Computed values

Compound, Space group, Method, Remark, Magnetic moment per atom [μ_B/atom]
LaAlN2, "P3_121, #152", DFT-HSE06, -, 0.00
Bi2In3O8, "C2/m, #12", DFT-r2SCAN, the magnetic order is undecided, 0.05
chalcopyrite BeGeAs2, -, r2SCAN+rVV10, -, 0.00
pyrochlore In2Ge2O7, -, DFT-HSE06, -, 0.00
ScGaTeO6, "P4_2nm, #102", DFT-r2SCAN, -, 0.00
ordered In0.5Ga0.5Te, "R3m, #160", DFT-r2SCAN, -, 0.00
Cs3Al3Si20, "Pm-3n, #223", DFT-r2SCAN, -, 0.00
Mo2N, "R-3m, #166", rev-vdW-DF2, -, 0.00
BiHgZnBF4, "C2, #5", DFT-r2SCAN, -, 0.00
ScTi7O12, "Pca2_1, #29", DFT-r2SCAN, -, 0.25
Li3In7, "P6_3mc, #186", DFT-r2SCAN, -, 0.00
Be2BPN4, I-4, DFT-HSE06, -, 0.00